compound & symmetry & system & observed & theory & remark & result \\
\hline
WMoS2Se2 & Cm, #8 & ε_biax = -0.5% in the (100) plane & - & GFN1-xTB (tight binding) & - & strain energy per atom 0.547 meV/atom; half-trace of the in-plane stress tensor (compression negative) -0.979 GPa \\
CaSe2 & I4/mmm, #139 & uniaxial ε_[001] = +3%, ε_⊥ = 0 & - & PET-MAD-S 1.6+D3(BJ) (machine-learned potential) & - & frequency of the lowest Γ-point optical mode (negative values denote imaginary frequencies) 33.28 cm⁻¹ \\
CoAgNi & P3m1, #156 & uniaxially strained by -2.25% along [0001] & - & EAM (force field) & - & strain energy per atom 3.697 meV/atom; stress along the uniaxial loading direction (positive for tension) -3.933 GPa \\
Li2PbNP & P4/mmm, #123 & - & - & RPBE+D3 & doubtful: it includes the strain energy of another functional's geometry & heat of formation 0.0 eV atom⁻¹ \\
L10 FeNi & - & - & Fe0.5Ni0.5 (alloy, Fm-3m): saturation moment per atom 1.56 μB (single crystal, 300 K, disordered, volume magnetization) & r2SCAN & - & net spin moment 1.7 μ_B/atom \\
Pb2TiZrO6 & P4/mmm, #123 & - & - & HSE06 & - & computed minimum direct band gap 3.562 eV \\
CoNi3B2 & C2, #5 & ε_biax = -1.2% in the (100) plane & - & MACE-MPA-0 (machine-learned potential) & - & mean atomic volume 9 Å³ per atom \\
SiGe5P8 & Pm, #6 & - & - & LDA & - & heat of formation 0.2 eV atom⁻¹ \\